Simulation summary

Experimentally, Te (hexagonal-rhombohedral, P3121) at ambient pressure has a density of 6.25 g/cm³. We ran DFT (PBEsol) on Te in Pm-3m (at 6 GPa) and found that its unit-cell edge length a is 3.064 Å, its theoretical density is 7.369 g/cm3, its mean nearest-neighbour (NN) spacing is 3.063 Å, its minimum first-shell distance around Te is 3.063 Å, its longest center-to-vertex distance in the Te coordination polyhedron is 3.064 Å and its volume change is -8.002 %.